ωB97M-V//ωB97X-D3(BJ) run on the gas-phase addition MoO2I2 + SiH4 → Mo(SiH3O)(OH)I2 (remark: not checked against measurements) finished: enthalpy barrier at 298 K with respect to the free reactants on the singlet potential energy surface = 183.9 kJ/mol
HISS run on F_O in a-InGaZnO4, EF at CBM, vs. ½F2 and ½O2, original O-site coordination: 1 Ga (1.91 Å) + 3 In (2.14, 2.26, 2.33 Å) (remark: a learned potential made the glass; not checked against measurements; one site in one model) finished: formation energy in charge state +1 = -0.56 eV, formation energy in charge state -1 = 1.27 eV